DFT results

Task: estimate the DFT (r2SCAN) result for Rb2MgCoF6 (P4/mmm).
Answer: magnetic moment 0.00 μB/atom

Task: estimate the DFT (PBE) result for rocksalt thulium nitride ([001], [110] shear strain component = +3.6%).
Answer: magnetic moment 0.95 μB/atom

Task: estimate the DFT (PBE) result for orthorhombic CrTiZrN3 (Imm2) (+1% equibiaxial strain in (001)).
Answer: magnetic moment 0.37 μB/atom

Task: estimate the DFT (PBE) result for rhombohedral nickel bromide (R-3m).
Answer: magnetic moment 0.67 μB/atom

Q: What does DFT (LDA) give for BaLaMn2O6 (P4/mmm) (spins alternating (001) planes)?
A: The magnetic moment is 0.00 μB/atom.
As measured, BaLaMn2O6 (A-site ordered perovskite, tetragonal, P4/mmm) has a saturation moment per atom of 0.6 μB (in 5 T field, magnetization).

Task: estimate the vdW-DF result for tetragonal SrCaRu2O6 (I-42m) (at 12 GPa).
Answer: magnetic moment 0.32 μB/atom

Q: What does rev-vdW-DF2 give for trigonal MnSnN2 (P3m1)?
A: The magnetic moment is 0.58 μB/atom.

Q: What does revPBE give for tetragonal In2MnPbTe4 (I-42m)?
A: The magnetic moment is 0.00 μB/atom.